DFT results

Si4C (R-3m), (11-20) surface, 5.2 Å film by AM05 (remark: doubtful: it includes the strain energy of another functional's geometry) → surface energy 1.03 J m⁻²